formula, symmetry, system, functional, result
GaTe2O4F3, C2/c, -, G0W0 from r2SCAN (with r2SCAN's spin-orbit coupling added), "calculated min. direct gap (G0W0, incl. SOC) 6.28 eV; calculated energy difference between the lowest direct and fundamental quasiparticle gaps (G₀W₀ including spin–orbit coupling) 0.00 eV"
Sn2WV, P2/c, -, r2SCAN meta-GGA, E_f 0.0 eV/atom
Au4RbCs3, P-3m1, -, r2SCAN meta-GGA, magnetic moment 0.0 μB per atom
NaLa2Sb3O11, Pn-3, along: 1 0 0, r2SCAN meta-GGA, theoretical tensile strength σ_max in the cubic [001] direction 20.4 GPa; critical tensile strain ε_c at peak stress 16 %